elementary step Mo(NH<sub>3</sub>)(PF<sub>3</sub>)<sub>2</sub>* → Mo(NH<sub>2</sub>)(PF<sub>3</sub>)<sub>2</sub>* + H* on β-Mo<sub>2</sub>N(001) (Mo/N termination) by r2SCAN+rVV10//rev-vdW-DF2 (remark: this method puts whole depositions too far uphill) → reaction energy relative to isolated adsorbed species, without coadsorbate interactions -0.66 eV
amorphous In-Zn oxide (In:Zn = 1:1), defect-free, quenched sample 3 by HSE06 ΔSCF on r2SCAN geometries (remark: such values missed their lab check; a learned potential made the glass) → Δ(ΔBE) vs. crystalline In<sub>2</sub>O<sub>3</sub> (mean O 1s BE minus mean In 3d BE) -0.03 eV, Δ(ΔBE) vs. crystalline ZnO (mean O 1s BE minus mean Zn 2p BE) -0.46 eV
Si–O bond cleavage in the silicon oxynitride cluster model Si(NH<sub>2</sub>)(OH)<sub>2</sub>-OSiH<sub>3</sub> by OH⁻ in aqueous solution, 3 further explicit waters, etchant at 1 mol/L, associative path by PBE0-D3(BJ)/SMD//B3LYP-D4 (remark: this method missed its lab check) → G<sub>rel</sub> of the reactant complex (RC) at 25 °C, with the infinitely separated reactants set to zero -7.7 kJ mol⁻¹, Gibbs free energy difference ΔG at 25 °C of transition state 1 (Si-O formation accompanied by H transfer) with respect to the sum of the isolated reactants 41.0 kJ mol⁻¹, Gibbs free energy of the intermediate (adduct) relative to the separated reactants at 25 °C 14.5 kJ mol⁻¹, Gibbs free energy of TS2 (Si–O bond cleavage) relative to the separated reactants at 25 °C 28.7 kJ mol⁻¹, G<sub>rel</sub> of the product complex (25 °C, reference: infinitely separated reactants) -17.7 kJ mol⁻¹
beta-Ga<sub>2</sub>O<sub>3</sub>, complex formed by an oxygen interstitial and an oxygen interstitial, charge +1, spin 1/2, about C1 symmetry by PBEsol on HSE06 geometries (remark: this charge is never the stable one) → total spin population on the Ga atoms 0.00 electrons, total spin population on the O atoms 1.00 electrons